Calculated properties

Formula & Symmetry & Case & measured & Theory & Remark & Result \\
\hline
2H-MoS2 & P63/mmc & - & Young's modulus 200 GPa (bulk, approximate) & r2SCAN+D4 & - & modulus of elasticity in shear 38 GPa; Young's modulus 92 GPa \\
Zr$_8$O$_2$N$_3$(221) surface & No. 12 & - & - & r²SCAN & - & WF 3.00 eV \\
Nb5Ga2Sb & I4/mcm & (102) surface & - & r²SCAN & - & WF 4.07 eV \\
Sr$_2$SeS(10$\bar{1}$4) surface & No. 166 & - & - & r2SCAN+rVV10 & - & ionization potential (IP) 4.71 eV \\
BiLa$_2$O$_5$ & No. 14 & - & - & HSE & - & cell volume per atom 16.1 A^3/atom \\
PtPd$_{31}$La$_{16}$B$_{32}$C$_{16}$ & No. 121 & - & - & r²SCAN & - & magnetic moment per atom 0.00 μ_B/atom \\
SnInPd$_4$Mn$_2$ & No. 166 & - & - & r²SCAN & - & E$_{form}$ -0.55 eV per atom \\
Ti$_3$Ba$_2$O$_8$(111) surface & No. 12 & - & - & r²SCAN & - & surface energy 0.57 J/m^2 \\
Sn$_7$Be$_8$ZrAs$_{12}$P$_4$(100) surface & No. 1 & - & - & r²SCAN & may be polar & surface energy 0.91 J/m^2 \\
Ti$_2$CaO$_5$ & No. 55 & - & - & the study of doping limits (r2SCAN, against HSE06's band edges) & - & n-type doping limit (E$_{CBM}$ − E$_F$) -0.60 eV; lowest Fermi level attainable by p-type doping, referenced to the VBM 1.60 eV \\
MgZrN2 & R-3m & - & - & G₀W₀@r2SCAN (with r2SCAN's spin-orbit coupling added) & - & calculated minimum direct band gap (G0W0+SOC) 3.19 eV; calculated direct QP gap minus fundamental QP gap (G_0W_0, SOC included) 1.06 eV \\
ZnSb2O4 & P42/mbc & - & - & r²SCAN & - & bulk elastic modulus 54 GPa \\